Calculated properties

When cubic F24 K8 Mg7 Ru1 in Pm-3m is calculated with DFT-HSE06, the theoretical SOC-corrected band gap is 4.43 eV.
When the (010) surface of BeAl2O4 in Pnma is calculated with r2SCAN+U (remark: may be polar), the surface energy γ is 2.80 J/m².